According to OFR2, monoclinic Ru2P2SeS [#4] (remark: doubtful: it includes the strain energy of another functional's geometry) has an energy relative to the P-1 ordering with 36% unlike pairs of 3.108 meV/atom.